transition-state theory on r2SCAN+rVV10 gives tricarbonyl(trimethylenemethane)ruthenium adsorbed on a full inhibitor layer of aniline (bound by aniline → C6H6N* + ½ H2; 3.5 per nm²), less one molecule per cell, on W(110)-(2×1)-O (0.5 ML, threefold hollow sites) (A = 1.70 nm² per cell) (remark: not checked against measurements; with estimated vibrations) an Ea(molecular desorption, 250 °C) in the Arrhenius rate law of 0.87 eV, a log10 of the prefactor of molecular desorption in s⁻¹ at 250 °C of 17.6, a log10(k_des/s⁻¹) for molecular desorption at 150 °C of 7.2, a log10(k_des/s⁻¹) for molecular desorption at 250 °C of 9.2 and a log10(k_des/s⁻¹) for molecular desorption at 350 °C of 10.5.
transition-state theory on rev-vdW-DF2//r2SCAN+rVV10 predicts that MoF6 adsorbed on aminated monoclinic HfO2(001) with 3.8 × 10¹⁴ cm⁻² bridging NH2 and 3.8 × 10¹⁴ cm⁻² bridging OH (A = 1.06 nm² per cell) (remark: not checked against measurements; includes a surface proton's move; the slab has a lower form) has an Ea(molecular desorption, 250 °C) in the Arrhenius rate law of 0.83 eV, a log10(k_des/s⁻¹) for molecular desorption at 150 °C of 7.9, a log10(k_des/s⁻¹) for molecular desorption at 250 °C of 9.8, a log10(k_des/s⁻¹) for molecular desorption at 350 °C of 11.1 and a log10(k_des/s⁻¹) for molecular desorption at 450 °C of 12.0.
transition-state theory on r2SCAN+rVV10 predicts that MoO2Cl2 adsorbed on a full inhibitor layer of benzaldehyde (bound by benzaldehyde → benzaldehyde*; 2.2 per nm²), less one molecule per cell, on clean TiN(100) surface (A = 1.78 nm² per cell) (remark: not checked against measurements; with estimated vibrations) has an Ea(molecular desorption, 400 °C) in the Arrhenius rate law of 4.67 eV, a log10 of the prefactor of molecular desorption in s⁻¹ at 400 °C of 19.1, a log10(k_des/s⁻¹) for molecular desorption at 250 °C of -25.9, a log10(k_des/s⁻¹) for molecular desorption at 400 °C of -15.8 and a log10(k_des/s⁻¹) for molecular desorption at 550 °C of -9.5.
transition-state theory on optB88-vdW//r2SCAN+rVV10 predicts that tetrakis(dimethylamido)hafnium adsorbed on a full inhibitor layer of 1,3-diisopropylimidazol-2-ylidene (bound by IiPr → C9H15N2* + ½ H2; 1.9 per nm²), less one molecule per cell, on clean (0001) facet of Ru (A = 1.57 nm² per cell) (remark: not checked against measurements; it binds more strongly between the inhibitors; rates may be too high at low temperature; with estimated vibrations) has an Ea(molecular desorption, 250 °C) in the Arrhenius rate law of 1.20 eV, a log10(k_des/s⁻¹) for molecular desorption at 150 °C of 4.8, a log10(k_des/s⁻¹) for molecular desorption at 250 °C of 7.5 and a log10(k_des/s⁻¹) for molecular desorption at 350 °C of 9.4.